Simulation summary

Q: What does r²SCAN with HSE06 band edges give for a substitutional F impurity at the O site in NaO4PZn [P2_1/c] (4e site, x = 0.42, y = 0.17, z = 0.07, in the growth limit that most favours the defect)?
A: The defect formation energy E^f for a mid-gap Fermi level is 0.67 eV.